Computed values

According to LDA+U, the (001) surface of LiFeSn2O6 (C2/c) (5.5 Å film) (remark: not the ground state; doubtful: it includes the strain energy of another functional's geometry) has an E_surf of 1.29 J/m^2. At the GAM level, the tantalum ruthenium germanide TaRuGe (No. 187) shows a Debye temperature from elastic constants of 400.6 K. At the WC level, a neutral Ba vacancy (next to 11 Ba and 1 La) in Ba8La (I4/mmm) (27-atom cell) shows a density of states N(E) averaged over approximately EF ± 0.4 eV of 1.453 states/eV per atom. According to HSE06, a two-dimensional structure of Sb2SeTe2 has a VBM depth below vacuum of 5.48 eV. At the r²SCAN level, Gd2B3C2 (No. 65) shows a density of states N(E) averaged over approximately EF ± 0.2 eV of 0.260 states/eV per atom, a spin polarization near the Fermi level of 4.03 % and a largest atomic spin magnetic moment of 6.825 Bohr magnetons. According to PBEsol+U+SOC, the (010) surface of MoInO4 (Cmmm) (6.8 Å film) (remark: doubtful: it includes the strain energy of another functional's geometry) has an E_surf of 0.68 J/m^2. According to TPSS, AlB3PAs3 (No. 6) has a density of states N(E) averaged over approximately EF ± 0.4 eV of 0.041 states/eV per atom. At the optB88-vdW level, the (110) face of Ca-Y-Ag compound Ca2YAg (No. 99) (7.7-Å-thick slab) (remark: doubtful) shows a density of states N(E) averaged over approximately EF ± 0.2 eV of 1.260 states/eV per atom. According to r²SCAN, the (010) face of nickel tin antimonide Ni3Sn2Sb2 (No. 8) (10.1-Å-thick slab) has an average nearest-neighbor distance of 2.539 Å, a height difference between the highest and lowest nuclei in the film of 8.358 Å and a separation of the closest pair of atoms of 2.485 Å. According to MS1, a film with its surfaces parallel to the (010) planes of Y-Pd-Zn compound YPd6Zn5 (thickness ≈ 12 Å, indexed as {110} in the underlying tetragonal cell) has an electron work function of 4.33 eV. At the HISS level, FeCo4Pd3Pt3Cu (No. 6) (remark: doubtful: the cell isn't fully relaxed) shows a density of states N(E) averaged over approximately EF ± 0.4 eV of 0.217 states/eV per atom, a spin polarization near the Fermi level of -19.97 % and a largest atomic spin magnetic moment of 3.586 Bohr magnetons. According to GFN1-xTB (tight binding), a neutral germanium monovacancy (4-fold site) in Ge2SiC (No. 160) (cell size N_atoms = 28) (remark: doubtful: the average over energy may be far from the value at the Fermi level itself, and can even change the other way) has a density of states N(E) averaged over approximately EF ± 0.4 eV of 0.183 states/eV per atom. At the LDA level, CdHg4Se3S2 (No. 1) (remark: doubtful: it includes the strain energy of another functional's geometry) shows an energy relative to the composition-weighted average of CdHg4Se5 and CdHg4S5 in their I-4 forms of 3.228 meV per atom. According to HSE06, SiGe (010) (No. 58) (11.8 Å layer with hydrogen surface passivation) has an EA of 3.15 eV. According to PET-OMat-S (machine-learned potential), nickel at the germanium position in C11b MoGe2 (1-in-18 replacement) has a ΔE_sub of 1.08 eV. According to r²SCAN, Ag2SnSe3 (Cm) has an a of 7.447 Å, a length of lattice vector b of 12.80 Å and a cell parameter along the c axis of 7.030 Å.